compound, symmetry, case, theory, remark, result
RhSi, Pnma, "freestanding [001]-oriented nanowire, 0.62 nm in diameter,, wire stoichiometry Rh7Si7, 14 atoms in the 1D unit cell", r2SCAN, -, mean bond-length relaxation (d_relaxed − d_ideal)/d_ideal from the ideal cut -3.4 %; maximum internuclear distance across the wire 5.2 Å
gaseous CFClBr2⁻, -, "doublet, anion of: dibromochlorofluoromethane", ωB97X-D3(BJ), -, Hirshfeld charge on C -0.03 e; Hirshfeld charge on F -0.10 e; Hirshfeld charge on Cl -0.12 e; least positive Hirshfeld charge at a single Br center -0.59 e; max. Hirshfeld charge on one Br atom -0.15 e; Hirshfeld spin on C 0.44
the gas-phase dissociative ionization e⁻ + HfHCl3 → HfHCl2 + Cl⁺ + 2 e⁻, -, -, ωB97M-V//ωB97X-D3(BJ), not checked against measurements, thermochemical threshold at 0 K 18.39 eV
clean Ru(0001), -, "reaction Ti(NMe2)4 → C8H23N4Ti* + H* (by C-H scission; Ti(NMe2)4 = tetrakis(dimethylamido)titanium), supercell area 1.01 nm², p_gas = 10 Pa", transition-state theory on rev-vdW-DF2//r²SCAN+rVV10, this method missed its lab check on sticking probabilities; crowded by its periodic images, "activation energy of the reaction from the adsorbed state, from the local Arrhenius slope at 250 °C 0.27 eV; log10 of the rate constant from the adsorbed state in s⁻¹ at 250 °C 10.5; log10(k_rev/s⁻¹) at 250 °C 4.1; base-10 logarithm of the reactive sticking coefficient, 250 °C 0.0"
"imidazole adsorbed on Si(100)-(2×1), with one H on each dimer atom", -, "adsorbed as the whole molecule, 0.85 per square nanometre", ωB97M-V//r²SCAN+rVV10, not checked against measurements, "adsorption energy, negative when adsorption is favourable -0.35 eV"
near-interface Ge dangling bond with three Ge back-bonds at GeO2/Ge(001), -, "1.5 Å into the Ge from interface 2, total charge 0, reaction: Ge-H → bare Ge + H on a nearby anion", r²SCAN + transition-state theory with a kT/h prefactor, one path at one site in one model; not checked against measurements, "log10(k_forward [s⁻¹]), ZPE included, at 125 °C 5.8; log10(k_forward [s⁻¹]), ZPE included, at 400 °C 8.9"
ring-closed CCHCHCHCH adsorbed on the aluminum-terminated (110) face of Al3Ti, -, -, rev-vdW-DF2, -, Bader charge on the adsorbate (net) -1.49 e; ΔΦ_ads at an area of 1.4 nm² per adsorbate 0.02 eV; harmonic ν_max of the adsorbate 3127 cm-1
"initially bare monoclinic HfO2(-111), then modified (O replaced by 2 Br: 0.8 per nm²)", -, "recoil ejection of Br from the surface, Br atom 0.20 Å below the topmost atom, with 2 Br-Hf bonds to the surface, 5.881 eV recoil along the outward surface normal, 1.31 nm² cell, 0 K, single trajectory", r²SCAN molecular dynamics, the fragment may still share charge with the slab where its flight was stopped, "E_kin,⊥ of the Br atom at 14.98 fs 5.24 eV; E_kin,⊥ of the Br atom at 30.81 fs 4.24 eV; E_kin,⊥ of the Br atom at 45.37 fs 3.49 eV; E_kin,⊥ of the Br atom at 63.37 fs 2.81 eV; E_kin,⊥ of the Br atom at 84.37 fs 2.27 eV; E_kin,⊥ of the Br atom at 105.37 fs 1.90 eV"
aqueous equilibrium [Zr(H2O)8]⁴⁺ + F⁻ ⇌ [ZrF(H2O)7]³⁺ + H2O, -, -, ωB97M-V/C-PCM//B3LYP-D4 with no outer waters, the same calculation in ωB97M-V/SMD missed its lab check, decadic logarithm of the complexation constant at 25 °C 34.0
clean W(110), -, "reaction HfCp(NMe2)3 → C11H22HfN3* + H* (by C-H scission; HfCp(NMe2)3 = (cyclopentadienyl)tris(dimethylamido)hafnium) at a full inhibitor layer of hexanethiol (bound by HexSH → C6H13S* + ½ H2; 6.1 per nm²), supercell area 1.48 nm², p_gas = 10 Pa", transition-state theory on rev-vdW-DF2//r²SCAN+rVV10, "not checked against measurements; from a constrained structure, not a true saddle; other bonds change too; the final products' energy is unknown; the inhibitors move aside, over an unknown barrier; with estimated vibrations", "log10(net TOF / s⁻¹) at 150 °C, without competing reactions -146.3; log10(net TOF / s⁻¹) at 250 °C, without competing reactions -119.7; log10(net TOF / s⁻¹) at 350 °C, without competing reactions -101.6"
CuAu-ordered GaAlAs2, -, "W_i center, alloy with an ordered atomic arrangement", r2SCAN, the spin is unsure; a lower state may be missing, "number of unpaired electrons (q = +3) 3; number of unpaired electrons (q = +2) 2; number of unpaired electrons (q = +1) 1; number of unpaired electrons (q = 0) 0.0; local magnetic moment on the W atom in charge state +3, within its PAW sphere 2.05 Bohr magnetons; local magnetic moment on the W atom in charge state +2, within its PAW sphere 1.35 Bohr magnetons"
reaction WCl5(g) + 9/4 Si2H6(g) → WSi2(s) + 5/2 SiCl2(g) + 27/4 H2(g), -, -, ωB97M(2) with measured sublimation enthalpies and rev-vdW-DF2's formation energy of the solid, the same calculation in ωB97M-V missed its lab check, reaction enthalpy ΔH at T = 298 K -1.62 eV
"(0001) surface of wurtzite CoO bearing 5.7 bridging OH groups per square nanometre, representing cobalt native oxide", -, "reaction O-H* + SiMe3(NMe2) → O-SiMe3* + HNMe2 (SiMe3(NMe2) = (dimethylamino)trimethylsilane), 1.40 nm² of surface per supercell", r²SCAN+rVV10, this method missed its lab check on barriers; a lower path may exist; the saddle may be that of another motion, activation barrier relative to the adsorbed state 0.84 eV; ΔETS (vs. separated reactants) 0.03 eV
(101) surface of α-cristobalite SiO2 bearing 2.4 trimethylsiloxy and 2.4 OH groups per square nanometer, -, "C atom (in a molecule with no bond to the surface; bonded to H, N and C; one of 2 alike) of intact adsorbed pyridine, surface coverage 0.61 nm⁻²", r²SCAN ΔSCF on r²SCAN+rVV10 geometries, "its lab check passed, but had no case like this; one of several forms of this termination", carbon 1s ionisation energy referred to the adsorbate-free surface's vacuum level after calibration against a single measured line 290.91 eV
the aqueous cleavage of the Si-N bond of Si(NH2)3-NHSi(NH2)3 (a cluster model of silicon nitride) by HF2⁻, -, "3 further explicit waters, etchant at 1 mol/L, associative path", LC-ωPBE-D3(BJ)/SMD//B3LYP-D4, "this method missed its lab check; the change with temperature is unreliable; probably overstates the barrier, as another protonated group would leave first; ωB97M-V's Si-N barriers are far below those from measured etch rates", per-bond log10 TST rate (rate in s⁻¹) for 1 M etchant at T = 80 °C 5.0
aqueous oxidation of the Si-Si bond of Si(OSiH3)2(SiH3)-SiH3 (a cluster model of silicon under its native oxide) by peracetic acid, -, "stepwise oxidative pathway, 1 M etchant, 3 added explicit waters", B3LYP-D4/C-PCM, this method missed its lab check, free energy difference at 25 °C between the two points that fix the ωB97M-V barrier (upper minus lower) 78.3 kJ mol⁻¹
clean Cu(111), -, "C6H6 adsorbed, 0.88 nm² of surface per supercell", transition-state theory on rev-vdW-DF2//r²SCAN+rVV10, this method missed its lab check on desorption, Arrhenius activation energy of molecular desorption at 250 °C 0.44 eV; log10 of the first-order rate constant for molecular desorption in s⁻¹ at 150 °C 9.6; log10 of the first-order rate constant for molecular desorption in s⁻¹ at 250 °C 10.6; log10 of the first-order rate constant for molecular desorption in s⁻¹ at 350 °C 11.3; log10 of the first-order rate constant for molecular desorption in s⁻¹ at 450 °C 11.7
"TaN(10-11) surface reaction CH2CH* → CH2C* + H* (ε phase, N-terminated slab)", -, -, harmonic transition-state theory on rev-vdW-DF2, this method missed its lab check on barriers, "log10(kf/s⁻¹) at 200 °C 4.5; log10(kf/s⁻¹) at 300 °C 6.2; log10(kf/s⁻¹) at 400 °C 7.4; log₁₀(k_−1/s⁻¹), reverse step, per site with θ = 1 for each reacting adsorbate, T = 300 °C 1.9"
Al3Sc, Pm-3m, Ag_Al center, r2SCAN, not checked against measurements, solution energy of Ag relative to bulk Ag and bulk Al 0.15 eV
reaction Mo((CH3)3CN)2(N(CH3)2)2* → Mo((CH3)3CN)(N(CH3)2)2* + (CH3)3CN* on Mo(110) precovered with 1.1 (CH3)3CN per nm², -, slab area 1.75 × 10⁻¹⁴ cm² per cell, r²SCAN+rVV10//rev-vdW-DF2, "the same calculation in rev-vdW-DF2 missed its lab check on clean surfaces' barriers; only an estimate, as no saddle converged", "saddle-point energy with respect to the gaseous reactant -4.29 eV; transition-state energy relative to that on the clean surface, both referenced to the gas phase 0.53 eV"
the gas-phase dissociative electron attachment e⁻ + SnCl3(OAc) → SnCl2(OAc) + Cl⁻, -, -, PBE0-D3(BJ)//ωB97X-D3(BJ), not checked against measurements, thermochemical threshold at 0 K -0.08 eV
InGaZnO4 quenched into the amorphous state at 270 K ps⁻¹, -, "O atom (bonded to 2 Ga and 1 Zn; 3.85 Å from the defect) at an O vacancy (charge +2; the missing O was bonded to 1 Ga and 2 Zn; nearest metals Ga at 2.0 Å, Ga at 3.0 Å, Zn at 3.0 Å, Zn at 3.0 Å and Ga at 3.1 Å)", HSE06 on r²SCAN geometries, such values missed their lab check; a learned potential made the glass; includes a lasting rearrangement of the glass, ¹⁷O C_Q 5.72 MHz
amorphous oxide of Ga and Zn in the atomic ratio 1:5, -, "O atom (bonded to 4 Zn; 2.61 Å from the defect) at an O vacancy (charge 0; the missing O was bonded to 4 Zn; nearest metals Zn at 1.5 Å, Zn at 1.6 Å, Zn at 2.3 Å, Zn at 2.4 Å and Zn at 3.6 Å)", HSE06 on r²SCAN geometries, such values missed their lab check; a learned potential made the glass, ¹⁷O C_Q 2.06 MHz
"P21/c HfO2 with 12.5% of the cations replaced by Nd, charge-balanced by O vacancies at 3.12% site concentration", -, "unstressed, disorder represented by a single Hf28Nd4O62 quasirandom cell", r2SCAN, not checked against measurements; the polar phase is strongly distorted, ΔE vs. Pca2_1 -26.8 meV per formula unit
Cl2 + Ga(OH)2(AsH2)(H2O) reaction yielding AsH2Cl + GaCl(OH)2(H2O) in water, -, "non-ionized species at 1 mol·L⁻¹ in pure water, solvent not modeled explicitly", ωB97M-V/C-PCM//B3LYP-D4, checked against only a few measurements, ΔrG(25 °C) -268.5 kJ mol⁻¹
gaseous Rh(O2CH), -, name: (formato)rhodium, r²SCAN-D4//ωB97X-D3(BJ), not checked against measurements, vertical IE 8.57 eV; adiabatic ionization energy 8.23 eV; E(neutral) − E(anion) with both at the neutral equilibrium geometry 1.09 eV
gas-phase dissociative electron attachment e⁻ + AlMe(OMe)2 → AlMe(OMe) + OCH3⁻, -, -, ωB97M-V//ωB97X-D3(BJ), not checked against measurements, thermochemical threshold at 0 K 3.49 eV
amorphous oxide of In and Zn in the atomic ratio 1:3, -, "O atom (neighbours Zn at 1.87 Å (which has 3 O), Zn at 2.00 Å (5 O), Zn at 2.01 Å (4 O), In at 2.26 Å (6 O); 3.16 Å from the defect) at an O vacancy (charge 0; the missing O was bonded to 1 In and 3 Zn; nearest metals Zn at 1.7 Å, Zn at 1.8 Å, In at 2.0 Å, Zn at 2.4 Å and In at 3.3 Å)", r²SCAN with a full core hole, such values missed their lab check; a learned potential made the glass, O K-edge NEXAFS onset shift referenced to the same atom without the defect -0.47 eV; defect-induced shift of the same atom's O K-edge absorption centroid 0.12 eV
clean Co(0001), -, "reaction MoO2Cl2 → MoOCl2* + O*, supercell area 0.84 nm², p_gas = 10 Pa", transition-state theory on rev-vdW-DF2//r²SCAN+rVV10, "this method missed its lab check on sticking probabilities; the product can fall back, so it assumes a further step that takes 1 s; the product is barely a minimum; with estimated vibrations", "log10(net TOF / s⁻¹) at 150 °C, without competing reactions -7.5; log10(net TOF / s⁻¹) at 250 °C, without competing reactions -6.0; log10(net TOF / s⁻¹) at 350 °C, without competing reactions -5.0; log10(net TOF / s⁻¹) at 450 °C, without competing reactions -4.3"
wurtzite ZnO, P63mc, "Se on O's site, charge +2", r2SCAN, -, mean Bader charge on 2 O atoms at 3.3 Å from the defect centre -1.26 e; net Bader charge of one zinc atom located 3.3 Å from the centre of the defect 1.28 e; net Bader charge of one zinc atom located 3.4 Å from the centre of the defect 1.28 e; mean Bader charge on 2 O atoms at 3.4 Å from the defect centre -1.26 e; mean Bader charge on 2 O atoms at 3.5 Å from the defect centre -1.26 e; net Bader charge of one oxygen atom located 4.7 Å from the centre of the defect -1.28 e
CoPtO2 delafossite, -, relaxed using the r2SCAN functional, r2SCAN, -, ballistic conductance per unit area across the (0001) plane 0.00876 ×10¹⁵ S/m²; ballistic conductance per unit area across the (10-10) plane 0.413 ×10¹⁵ S/m²; ballistic conductance per unit area across the (11-20) plane 0.448 ×10¹⁵ S/m²; ballistic conductance per unit area across the (10-11) plane 0.409 ×10¹⁵ S/m²
amorphous In-Ga-Zn oxide (In:Ga:Zn = 3:1:1), -, "O atom (bonded to 1 In and 3 Zn; to 2 In and 2 Zn without the defect; 3.89 Å from the defect) at interstitial H (charge +1; as a hydroxyl; nearest metals Zn at 2.4 Å, Zn at 2.4 Å, In at 2.6 Å, Zn at 2.8 Å and Zn at 2.9 Å)", r2SCAN, such values missed their lab check; a learned potential made the glass, ¹⁷O C_Q 4.34 MHz; η (EFG) 0.55